r²SCAN+rVV10 run on amorphous SiO2 with a surface F coverage of 4.1 nm⁻², etch step (*O)SiF3 + HF(g) + NH3(g) → *OH + NH3(g) + SiF4(g) (HF breaking the last Si-O back bond, with NH3 as the proton's relay; once the site has reacted with 2 HF), scission of the 1.60 Å bond at the Si with starting bonds Si-F 1.56, 1.57, 1.57 Å and Si-O 1.60 Å, in-plane cell area 1.45 nm² (remark: a proton is already shared or passed in the adsorbed state; one patch of a glass that a learned potential made; one site of one small amorphous model; the saddle covers only a later part of the step; the surface is metastable, as it has a lower form) finished: ZPE(TS) − ZPE(adsorbed reactant) = -0.05 eV
r²SCAN+rVV10 run on β-Si3N4(0001) with 6.0 NH2 and 6.0 NH per nm², reaction N-GaMe2* + N2H4 → N-GaMe(NHNH2)* + CH4 (co-reactant's ligand exchange; following N-H* + GaMe3 → N-GaMe2* + CH4; the grafted Ga is bonded to one N and one NH2 of the surface), 1.50 nm² cell finished: ΔE_ZPE for the forward barrier from the adsorbed state = -0.15 eV, ZPE correction to the TS energy (relative to separated reactants) = -0.12 eV, ZPE(adsorbed pre-reaction complex) − ZPE(separated reactants) = 0.02 eV, ZPE contribution to ΔE_rxn (separated products relative to separated reactants) = -0.04 eV